DFT results

[HSE06] interstitial O in a stack of monoclinic HfO2(010) between TiN(001) electrodes, 2.1 Å from the electrode's outer plane at interface 2, 9.4×10¹³ per cm² (remark: one site in one model; the defect moves or rebonds away from this site; includes another atom's leaving its site): number of electrons transferred from the defect to the electrode (Bader) = -0.04, atoms-in-molecules (AIM) net charge on the oxygen atom = -1.40 e
[r2SCAN molecular dynamics] F- and NH-containing amorphous Si₃N₄ after atomic rearrangement, recoil ejection of SiF from the surface, center-of-mass impulse on SiF along the outward normal, with its Si atom 1.49 Å below the highest atom and 3 Si-N bonds to the substrate, cell area 1.16 nm², T = 0 K (remark: not checked against measurements; a learned potential made the glass; the threshold for a recoil of one of its atoms alone could be quite different): recoil energy at the ejection threshold = 16.1 eV, recoil threshold energy normalised by the frozen-atom removal energy = 1.31